Q: What does HISS give for Cl6 Cs2 Ge1 Zn1 (Fm-3m) (remark: doubtful: the cell's symmetry or starting geometry may have kept it from a lower structure)?
A: The effective mass of electrons is 0.32 m₀.

Q: What does HLE16 give for Cs1 Cu1 Mg1 Se2 (Cmme)?
A: The effective mass of electrons is 0.40 m₀.

Task: estimate the DFT (LDA) result for Cl6 Ir1 Li1 Tl2 (I4/m).
Answer: effective mass of electrons 0.74 m₀

Q: What does r²SCAN+D4 give for AgMg2AlS4 (I-42m)?
A: The effective mass of electrons is 0.26 m₀.